MACE-MPA-0 (machine-learned potential) gives a neutral P-on-Mo antisite in MoP in P3m1 (under +2.4% of biaxial strain in the (0001) plane, 36-atom cell, P-rich) a formation enthalpy of 2.2 eV.
SevenNet-l3i5+D3(BJ) (machine-learned potential) gives a neutral S vacancy (site 3 of 3) in W2Mo2S3Se5 in P3m1 (36-atom cell, from the pure elements) a formation enthalpy of 3.2 eV.
DFT-PBE gives neutral Pd on the Ni site (Pd_Ni) in NiPdSi2 in Pmn21 (32-atom supercell, referenced to the pure elements) (remark: doubtful: it includes the strain energy of another functional's geometry) a formation enthalpy of 0.0 eV.
DFT-PBEsol predicts that a neutral Fe vacancy in LaFe4P12 in Im-3 (34-atom cell, from the pure elements) has a formation enthalpy of 4.1 eV.
DFT (r2SCAN) predicts that a neutral vacant C site (Va_C) in CGe3 in P2/m (32-atom supercell, Ge-rich conditions) has a formation enthalpy of 0.4 eV.
vdW-DF-cx gives a neutral vacant Ge site (Va_Ge) in germanium(IV) selenide (GeSe2) in I-42d (24-atom supercell, Se-rich conditions) (remark: doubtful: it includes the strain energy of another functional's geometry) a formation enthalpy of 2.0 eV.
DFT (LDA) gives a neutral vacant O site (Va_O) (next to 4 Cu) in Ag3Cu5O4 in Cm (24-atom supercell, referenced to the pure elements) (remark: doubtful: it includes the strain energy of another functional's geometry) a formation enthalpy of 3.3 eV.
PET-OMat-S+D3(BJ) (machine-learned potential) predicts that neutral Cd on the Al site (Cd_Al) in Al4CdO8Zn in F-43m (28-atom supercell, referenced to the pure elements) has a formation enthalpy of 7.2 eV.